monoclinic Tl3ScF6 (P2_1/c, No. 14) by PBE0 -> formation enthalpy -2.8 eV/atom
hexagonal Pd6Si2P (P-6, No. 174) by DFT-r2SCAN -> formation enthalpy -0.6 eV/atom